Simulation summary

1. Ti2TaP6TeO24 [R3, #146], start: r²SCAN: G₀W₀@r²SCAN smallest vertical quasi-particle gap at the G₀W₀ level with an r²SCAN reference 3.72 eV, smallest vertical gap minus band gap by single-shot GW on r2SCAN orbitals 0.07 eV